DFT results

HSE06 with spin-orbit coupling predicts that GeAsSe [P-3m1, No. 164] has a calculated band gap of 0.1 eV.

Boltzmann equation in PET-OMat, on a structure that the potential relaxed and DFT didn't gives CsNaV2Si4O12 [C2/m, No. 12] (temperature: 300) a share of the lattice thermal conductivity that is tunnelling between modes at 300 K by the Boltzmann equation in a learned potential of 4.78 %, a share of the heat-carrying phonons' scattering that is by four-phonon collisions at 300 K by the Boltzmann equation in a learned potential of 4.6 %, a free path beyond which half of the heat is carried at 300 K by the Boltzmann equation in a learned potential of 19.6 nm, a lattice thermal conductivity along a at 300 K by the Boltzmann equation in a learned potential of 15.55 W/(m K), a lattice thermal conductivity along b at 300 K by the Boltzmann equation in a learned potential of 14.92 W/(m K) and a lattice thermal conductivity along c at 300 K by the Boltzmann equation in a learned potential of 1.62 W/(m K).